{"compound": "KHgPb", "space_group": "P6₃/mmc", "method": "r2SCAN", "density ρ [g/cc]": 7.69, "cohesion energy [eV per atom]": 1.58, "DOS at the Fermi level [per eV per atom]": 0.45}
{"compound": "ZnMn₄Fe₂O₇", "space_group": "C2/m", "method": "r²SCAN+U", "density ρ [g/cc]": 5.71, "ΔE vs. competing phases [meV per atom]": 39}
{"compound": "Cs₉GdTe₈", "space_group": "I4̄", "method": "PBE", "density ρ [g/cc]": 3.74, "ΔE vs. competing phases [meV per atom]": 68, "cohesion energy [eV per atom]": 2.63}
{"compound": "AgCu₂NiS₄", "space_group": "I4̄2m", "method": "r2SCAN", "density ρ [g/cc]": 4.82, "ΔE vs. competing phases [meV per atom]": 81, "cohesion energy [eV per atom]": 3.63, "DOS at the Fermi level [per eV per atom]": 0.56}
{"compound": "La(OH)3", "space_group": "Pmn21", "experiment": "La(OH)3 (hexagonal, P63/m): density 4.445 g/cm³", "method": "r²SCAN+D4", "density ρ [g/cc]": 4.21}
{"compound": "Tm₃ScO₆", "space_group": "R3", "method": "r2SCAN", "density ρ [g/cc]": 8.18}
{"compound": "CdIn₂Se₄", "space_group": "P4̄2m", "experiment": "density 5.54 g/cm³ (direct experimental density, not x-ray)", "method": "r2SCAN", "density ρ [g/cc]": 5.32, "ΔE vs. competing phases [meV per atom]": -23, "cohesion energy [eV per atom]": 3.02}
{"compound": "NbOCl2", "space_group": "C2/m", "method": "PBE", "density ρ [g/cc]": 3.10, "cohesion energy [eV per atom]": 5.10}
{"compound": "Sc₅Sn₃", "space_group": "P6₃/mcm", "method": "PBE", "density ρ [g/cc]": 5.11, "ΔE vs. competing phases [meV per atom]": -100, "cohesion energy [eV per atom]": 4.45, "DOS at the Fermi level [per eV per atom]": 0.69}
{"compound": "Cs₃TeI", "space_group": "R3̄", "method": "PBE", "density ρ [g/cc]": 3.08, "ΔE vs. competing phases [meV per atom]": 56, "cohesion energy [eV per atom]": 2.37}
{"compound": "MnNbO4", "space_group": "Pc", "experiment": "MnNbO4 (rutile, P42/mnm): density 5.02 g/cm³ (293 K, pycnometry)", "method": "r²SCAN+U", "density ρ [g/cc]": 5.15}
{"compound": "Mn₃O₄", "space_group": "R3̄m", "experiment": "Mn3O4 (hausmannite, I41/amd): density 4.86 g/cm³", "method": "r²SCAN+U", "density ρ [g/cc]": 4.72, "ΔE vs. competing phases [meV per atom]": 104}
{"compound": "double perovskite La₂CoRuO₆", "method": "r²SCAN+U", "density ρ [g/cc]": 7.10, "ΔE vs. competing phases [meV per atom]": -25}
{"compound": "EuF2", "space_group": "P63mc", "experiment": "EuF2 (fluorite, Fm-3m): density 6.32 g/cm³ (300 K, X-ray density)", "method": "r2SCAN", "density ρ [g/cc]": 6.59, "ΔE vs. competing phases [meV per atom]": 89, "cohesion energy [eV per atom]": 5.31}
{"compound": "LaAcTe₂", "space_group": "R3̄m", "method": "r²SCAN+rVV10", "density ρ [g/cc]": 7.26, "ΔE vs. competing phases [meV per atom]": 1, "cohesion energy [eV per atom]": 5.05, "DOS at the Fermi level [per eV per atom]": 0.64}
{"compound": "Ti3O", "space_group": "P6222", "method": "r2SCAN", "density ρ [g/cc]": 4.87, "ΔE vs. competing phases [meV per atom]": 38, "cohesion energy [eV per atom]": 5.72, "DOS at the Fermi level [per eV per atom]": 0.70}